According to PBEsol on HSE06 geometries, a Si vacancy (charge -2; 6.7 Å into the Si from the interface; nearest its centre are Si at 1.2 Å, Si at 2.1 Å and Si at 2.1 Å) in a stack of SiO2-on-silicon system with (110) substrate orientation (remark: atoms' shifts narrowly missed their lab check; one small model of the interface) has a defect-induced initial-state Si 2p CLS of a single atom at 1.2 Å from the centre of the defect of 0.38 eV, an initial-state contribution to the defect-induced Si 2p binding-energy shift ΔE_B, averaged over 2 atoms 2.1 Å from the defect center (algebraically lower of 2 distinct shifts at that distance) of -0.68 eV, a change in Si 2p binding energy on introducing the defect (initial-state model, single atom, higher in value of 2 kinds of site 2.1 Å from the defect centre) of -0.59 eV, an initial-state Si 2p binding-energy shift caused by the defect (mean over 2 atoms 3.5 Å from the defect's centre, the 3rd highest in value of 3 sorts there) of -0.64 eV, a defect-induced chemical shift of the silicon 2p binding energy (initial state, one atom, 2nd highest value among 3 environments at 3.5 Å from the defect centre) of -0.56 eV and a defect-induced chemical shift of the silicon 2p binding energy (initial state, one atom, highest value among 3 environments at 3.5 Å from the defect centre) of -0.45 eV.